DFT results

When a pair made of the Ga vacancy and Be incorporated on the Ga sublattice in GaN (charge -1, spin 3/2, about C1 symmetry, nucleus: N with 1 Be at 1.76 Å and 2 Ga at 1.93 Å, with the most spin) is calculated with DD-PBE0 on HSE06 geometries, the ¹⁴N isotropic hyperfine coupling constant is 9.44 MHz, the ¹⁴N anisotropic hyperfine constant b (A∥ = a + 2b) is 12.8 MHz, the ¹⁴N NQCC is 4.33 MHz and the spin density integrated over the atom's Voronoi cell is 0.846 electrons.
When Rh incorporated on the Si sublattice in beta-Si3N4 (P63/m) (charge -2, spin 3/2, about Cs symmetry, nucleus: N with 3 Si at 1.71 to 1.74 Å, 4.53 Å from the atom with the most spin) is calculated with hybrid DFT (HSE06), the ¹⁴N isotropic hyperfine coupling constant is 1.25 MHz, the ¹⁴N anisotropic hyperfine constant b (A∥ = a + 2b) is 0.23 MHz, the ¹⁴N NQCC is -2.35 MHz, the electric field gradient asymmetry parameter is 0.22, the spin density integrated over the atom's Voronoi cell is 0.012 electrons and the atomic s spin population ρs (PAW sphere) is 0.001 electrons.
When a pair made of N incorporated on the O sublattice and La incorporated on the Zr sublattice in ordered Hf0.5Zr0.5O2 (Pc) (polar orthorhombic phase, Hf and Zr in alternate (001) planes, charge +1, spin 1/2, on the O site with 2 Hf and 2 Zr at a mean 2.19 Å, about C1 symmetry, nucleus: N with 1 O at 1.35 Å, 1 Hf at 2.14 Å, 1 Zr at 2.17 Å and 1 La at 2.67 Å, part of the defect and with the most spin) is calculated with PBEsol on HSE06 geometries, the ¹⁴N isotropic hyperfine coupling constant is 14.6 MHz, the ¹⁴N anisotropic hyperfine constant b (A∥ = a + 2b) is 30.8 MHz, the ¹⁴N NQCC is -5.61 MHz and the spin density integrated over the atom's Voronoi cell is 0.590 electrons.
We ran hybrid DFT (HSE06) on a pair made of a substitutional N dopant and a substitutional Be dopant in diamond (C) (charge 0, spin 1/2, about Cs symmetry, nucleus: N with 3 C at 1.50 to 1.51 Å and 1 Be at 1.62 Å, part of the defect, 2.75 Å from the atom with the most spin) and found that its ¹⁴N isotropic hyperfine coupling constant is -1.43 MHz, its ¹⁴N anisotropic hyperfine constant b (A∥ = a + 2b) is 0.38 MHz, its ¹⁴N NQCC is -5.08 MHz, its electric field gradient asymmetry parameter is 0.02, its spin density integrated over the atom's Voronoi cell is 0.004 electrons and its PAW-sphere p spin population of the atom is 0.002 electrons.
When a pair made of the B vacancy and O incorporated on the N sublattice in h-BN (at the measured lattice, charge 0, spin 1, about C2v symmetry, nucleus: N with 2 B at 1.40 Å, with the most spin, mean of 2 alike) is calculated with r²SCAN on HSE06 geometries (remark: in a test radical the isotropic part was over 25% off the all-electron value), the ¹⁴N isotropic hyperfine coupling constant is 48.6 MHz and the ¹⁴N anisotropic hyperfine constant b (A∥ = a + 2b) is 20.6 MHz.
When Ni on Al's site in wurtzite AlN (P63mc) (charge +1, spin 1, about C3v symmetry, nucleus: N with 1 Ni at 1.89 Å and 3 Al at 1.90 to 1.94 Å, 1.89 Å from the atom with the most spin, mean of 3 alike) is calculated with hybrid DFT (HSE06) (remark: may be spin-contaminated), the ¹⁴N isotropic hyperfine coupling constant is 11.1 MHz, the ¹⁴N anisotropic hyperfine constant b (A∥ = a + 2b) is 4.37 MHz, the ¹⁴N NQCC is 1.80 MHz, the electric field gradient asymmetry parameter is 0.14, the spin density integrated over the atom's Voronoi cell is 0.195 electrons and the atomic s spin population ρs (PAW sphere) is 0.010 electrons.
We ran hybrid DFT (HSE06) on a pair made of N incorporated on the O sublattice and Mg incorporated on the Hf sublattice in monoclinic HfO2 (P21/c) (charge 0, spin 1/2, on the O site with 3 Hf at a mean 2.08 Å, about C1 symmetry, nucleus: N with 1 O at 1.37 Å, 2 Hf at 2.21 to 2.24 Å and 1 Mg at 2.37 Å, part of the defect and with the most spin) and found that its ¹⁴N isotropic hyperfine coupling constant is 30.4 MHz, its ¹⁴N anisotropic hyperfine constant b (A∥ = a + 2b) is 36.8 MHz, its ¹⁴N NQCC is -6.67 MHz, its electric field gradient asymmetry parameter is 0.48, its spin density integrated over the atom's Voronoi cell is 0.710 electrons and its atomic s spin population ρs (PAW sphere) is 0.020 electrons.
We ran DD-PBE0 on HSE06 geometries on a pair made of Al incorporated on the Si sublattice and Al incorporated on the Si sublattice in sinoite (Si2N2O) (charge 0, spin 1, about C1 symmetry, nucleus: N with 1 Si at 1.73 Å and 2 Al at 1.86 to 1.87 Å, with the most spin) and found that its ¹⁴N isotropic hyperfine coupling constant is 12.5 MHz, its ¹⁴N anisotropic hyperfine constant b (A∥ = a + 2b) is 19.4 MHz, its ¹⁴N NQCC is 5.63 MHz and its spin density integrated over the atom's Voronoi cell is 0.860 electrons.
When a pair made of N incorporated on the O sublattice and N incorporated on the O sublattice in cassiterite (SnO2) (charge 0, spin 1, about C2h symmetry, nucleus: N with 3 Sn at 2.10 to 2.11 Å, part of the defect and with the most spin, mean of 2 alike) is calculated with hybrid DFT (HSE06), the ¹⁴N isotropic hyperfine coupling constant is 15.4 MHz, the ¹⁴N anisotropic hyperfine constant b (A∥ = a + 2b) is 20.7 MHz, the ¹⁴N NQCC is 4.35 MHz, the electric field gradient asymmetry parameter is 0.11, the spin density integrated over the atom's Voronoi cell is 0.938 electrons and the atomic s spin population ρs (PAW sphere) is 0.023 electrons.
When a pair made of the P vacancy and N incorporated on the P sublattice in InP (charge 0, spin 1/2, about C1 symmetry, nucleus: N with 4 In at 2.22 to 2.25 Å, part of the defect, 2.25 Å from the atom with the most spin) is calculated with hybrid DFT (HSE06) (remark: this charge is never the stable one), the ¹⁴N isotropic hyperfine coupling constant is 47.8 MHz, the ¹⁴N anisotropic hyperfine constant b (A∥ = a + 2b) is 3.49 MHz, the ¹⁴N NQCC is -0.45 MHz, the electric field gradient asymmetry parameter is 0.35, the spin density integrated over the atom's Voronoi cell is 0.094 electrons and the atomic s spin population ρs (PAW sphere) is 0.016 electrons.
We ran hybrid DFT (HSE06) on a pair made of N incorporated on the O sublattice and Al incorporated on the Y sublattice in cubic Y2O3 (Ia-3) (charge +2, spin 1/2, on the Y site with 6 O at a mean 2.28 Å, about C1 symmetry, nucleus: N with 1 O at 1.39 Å, 1 Al at 1.92 Å and 1 Y at 2.39 Å, part of the defect and with the most spin) and found that its ¹⁴N isotropic hyperfine coupling constant is 30.2 MHz, its ¹⁴N anisotropic hyperfine constant b (A∥ = a + 2b) is 39.1 MHz, its ¹⁴N NQCC is -6.63 MHz, its electric field gradient asymmetry parameter is 0.61, its spin density integrated over the atom's Voronoi cell is 0.766 electrons and its atomic s spin population ρs (PAW sphere) is 0.020 electrons.